First-principles data

When orthorhombic Pt6 Si1 Zn5 (space group Immm, No. 71) is calculated with DFT (r2SCAN), the electrons per atom (filled shells, Pt 5d) is 9.2, the band centre from the Fermi level (filled shells, Pt 5d) is -3.99 eV, the electrons per atom (filled shells, Zn 3d) is 10, the band centre from the Fermi level (filled shells, Zn 3d) is -7.79 eV, the electrons per atom (filled shells, Si 3p) is 3.0 and the band centre from the Fermi level (filled shells, Si 3p) is -5.71 eV.
We ran DFT (r2SCAN) on orthorhombic Al2 Ga1 Sr1 Zn1 (space group Imm2, No. 44) and found that its electrons per atom (filled shells, Zn 3d) is 9.9, its band centre from the Fermi level (filled shells, Zn 3d) is -7.51 eV, its electrons per atom (filled shells, Ga 4s) is 1.2, its band centre from the Fermi level (filled shells, Ga 4s) is -6.74 eV, its electrons per atom (filled shells, Ga 4p) is 2.9 and its band centre from the Fermi level (filled shells, Ga 4p) is -2.55 eV.
When triclinic B2 Cd3 O6 (space group P-1, No. 2) is calculated with DFT (r2SCAN), the electrons per atom (filled shells, Cd 4d) is 9.9, the band centre from the valence band top (filled shells, Cd 4d) is -6.52 eV, the electrons per atom (filled shells, B 2p) is 1.0, the band centre from the valence band top (filled shells, B 2p) is -4.58 eV, the electrons per atom (filled shells, O 2p) is 5.1 and the band centre from the valence band top (filled shells, O 2p) is -3.01 eV.
When cubic Ba1 Mn1 O6 Sr1 W1 (space group F-43m, No. 216) is calculated with r2SCAN+U, the electrons per atom (filled shells, Ba 5p) is 5.9, the band centre from the valence band top (filled shells, Ba 5p) is -11.70 eV, the electrons per atom (filled shells, Mn 3d) is 5.2, the band centre from the valence band top (filled shells, Mn 3d) is -2.15 eV, the electrons per atom (filled shells, W 5d) is 3.0 and the band centre from the valence band top (filled shells, W 5d) is -5.44 eV.
We ran DFT (r2SCAN) on monoclinic Ag1 F6 Mg1 Pd1 (space group C2/c, No. 15) and found that its electrons per atom (filled shells, Ag 4d) is 9.8, its band centre from the valence band top (filled shells, Ag 4d) is -1.12 eV, its electrons per atom (filled shells, Pd 4d) is 8.0, its band centre from the valence band top (filled shells, Pd 4d) is -3.43 eV, its electrons per atom (filled shells, F 2p) is 5.7 and its band centre from the valence band top (filled shells, F 2p) is -4.60 eV.
We ran r2SCAN+rVV10 on hexagonal Mo1 Te4 V1 (space group P-6m2, No. 187) and found that its electrons per atom (filled shells, V 3d) is 3.9, its band centre from the valence band top (filled shells, V 3d) is -1.79 eV, its electrons per atom (filled shells, Mo 4d) is 5.4, its band centre from the valence band top (filled shells, Mo 4d) is -2.28 eV, its electrons per atom (filled shells, Te 5s) is 1.8 and its band centre from the valence band top (filled shells, Te 5s) is -11.30 eV.
When RbGa2P5O16 (space group Pc) is calculated with DFT (r2SCAN), the electrons per atom (filled shells, P 3p) is 1.1, the band centre from the valence band top (filled shells, P 3p) is -5.69 eV, the electrons per atom (filled shells, O 2p) is 5.0 and the band centre from the valence band top (filled shells, O 2p) is -3.01 eV.
When Ba2SmUS6 (space group P21/c) is calculated with r2SCAN+rVV10, the electrons per atom (filled shells, S 3p) is 4.8 and the band centre from the valence band top (filled shells, S 3p) is -1.85 eV.
We ran DFT (r2SCAN) on tetragonal Cu4 La1 P3 (space group P4/nmm, No. 129) and found that its electrons per atom (filled shells, La 5d) is 2.4, its electrons per atom (filled shells, La 4f) is 0.3, its band centre from the Fermi level (filled shells, La 4f) is -2.16 eV, its electrons per atom (filled shells, Cu 3d) is 9.7, its band centre from the Fermi level (filled shells, Cu 3d) is -3.46 eV and its electrons per atom (filled shells, P 3p) is 3.9.
We ran DFT (r2SCAN) on tetragonal LiCmMo2O8 (space group I-4, No. 82) and found that its electrons per atom (filled shells, O 2p) is 4.7 and its band centre from the valence band top (filled shells, O 2p) is -2.68 eV.
We ran DFT (r2SCAN) on tetragonal F3 K1 O1 Te1 (space group P42/n, No. 86) and found that its electrons per atom (filled shells, K 3p) is 6.0, its band centre from the valence band top (filled shells, K 3p) is -10.86 eV, its electrons per atom (filled shells, Te 5s) is 1.5, its band centre from the valence band top (filled shells, Te 5s) is -7.82 eV, its electrons per atom (filled shells, Te 5p) is 1.7 and its band centre from the valence band top (filled shells, Te 5p) is -4.20 eV.
We ran DFT (r2SCAN) on orthorhombic Ba2 La2 O5 (space group Pnma, No. 62) and found that its electrons per atom (filled shells, Ba 5p) is 5.9, its band centre from the valence band top (filled shells, Ba 5p) is -11.14 eV, its electrons per atom (filled shells, La 5d) is 1.4, its band centre from the valence band top (filled shells, La 5d) is -1.96 eV, its electrons per atom (filled shells, La 4f) is 0.2 and its band centre from the valence band top (filled shells, La 4f) is -1.26 eV.
We ran r2SCAN+rVV10 on tetragonal Sb1 Sn1 Sr1 (space group P4/nmm, No. 129) and found that its electrons per atom (filled shells, Sn 5s) is 1.6, its band centre from the Fermi level (filled shells, Sn 5s) is -7.05 eV, its electrons per atom (filled shells, Sn 5p) is 2.5, its electrons per atom (filled shells, Sb 5s) is 1.7, its band centre from the Fermi level (filled shells, Sb 5s) is -8.80 eV and its electrons per atom (filled shells, Sb 5p) is 4.3.
When tetragonal La14 Sn1 Y1 (space group P4/mmm, No. 123) is calculated with DFT (r2SCAN), the electrons per atom (filled shells, Sn 5s) is 1.4, the band centre from the Fermi level (filled shells, Sn 5s) is -7.03 eV, the electrons per atom (filled shells, Sn 5p) is 2.8 and the band centre from the Fermi level (filled shells, Sn 5p) is -1.83 eV.
When monoclinic Ce3 I1 S8 Si2 (space group C2/c, No. 15) is calculated with DFT (r2SCAN), the electrons per atom (filled shells, I 5p) is 5.3 and the band centre from the valence band top (filled shells, I 5p) is -2.06 eV.
When orthorhombic In2 Sc5 Ti1 (space group Amm2, No. 38) is calculated with DFT (r2SCAN), the electrons per atom (filled shells, In 5p) is 2.9 and the band centre from the Fermi level (filled shells, In 5p) is -2.03 eV.
When tetragonal Cu1 Ir3 Sb4 Sr2 (space group P-4m2, No. 115) is calculated with DFT (r2SCAN), the electrons per atom (filled shells, Sb 5p) is 3.6 and the band centre from the Fermi level (filled shells, Sb 5p) is -3.87 eV.
When tetragonal In1 N1 Sc1 Ti2 (space group P4/mmm, No. 123) is calculated with DFT (r2SCAN), the electrons per atom (filled shells, In 5p) is 2.7, the band centre from the Fermi level (filled shells, In 5p) is -2.44 eV, the electrons per atom (filled shells, N 2p) is 4.2 and the band centre from the Fermi level (filled shells, N 2p) is -5.08 eV.
We ran DFT (r2SCAN) on Ba2NiPt4Sb3 (space group P-4m2) and found that its electrons per atom (filled shells, Sb 5s) is 1.7, its band centre from the Fermi level (filled shells, Sb 5s) is -9.96 eV, its electrons per atom (filled shells, Sb 5p) is 3.7 and its band centre from the Fermi level (filled shells, Sb 5p) is -3.74 eV.
When CaCu4Sn2 (space group I4/mcm) is calculated with DFT (r2SCAN), the electrons per atom (filled shells, Cu 3d) is 9.8, the band centre from the Fermi level (filled shells, Cu 3d) is -3.39 eV, the electrons per atom (filled shells, Sn 5s) is 1.5, the band centre from the Fermi level (filled shells, Sn 5s) is -8.06 eV, the electrons per atom (filled shells, Sn 5p) is 3.6 and the band centre from the Fermi level (filled shells, Sn 5p) is -3.29 eV.
We ran DFT (r2SCAN) on orthorhombic Al1 Au3 (space group Pmmn, No. 59) and found that its electrons per atom (filled shells, Au 5d) is 9.7, its band centre from the Fermi level (filled shells, Au 5d) is -5.00 eV, its electrons per atom (filled shells, Al 3p) is 2.5 and its band centre from the Fermi level (filled shells, Al 3p) is -4.46 eV.
We ran DFT (r2SCAN) on cubic In1 Pt1 Sc1 Zn1 (space group F-43m, No. 216) and found that its electrons per atom (filled shells, In 5s) is 1.3, its band centre from the Fermi level (filled shells, In 5s) is -6.62 eV, its electrons per atom (filled shells, In 5p) is 2.9 and its band centre from the Fermi level (filled shells, In 5p) is -3.41 eV.
We ran DFT (r2SCAN) on tetragonal Ga3 La5 (space group I4/mcm, No. 140) and found that its electrons per atom (filled shells, Ga 4p) is 2.2 and its band centre from the Fermi level (filled shells, Ga 4p) is -1.20 eV.
When Y4SbTe3 (space group I4/mmm) is calculated with r2SCAN+rVV10, the electrons per atom (filled shells, Y 4d) is 2.2, the electrons per atom (filled shells, Sb 5s) is 1.5, the band centre from the Fermi level (filled shells, Sb 5s) is -10.17 eV, the electrons per atom (filled shells, Sb 5p) is 3.9, the band centre from the Fermi level (filled shells, Sb 5p) is -3.20 eV and the electrons per atom (filled shells, Te 5s) is 1.6.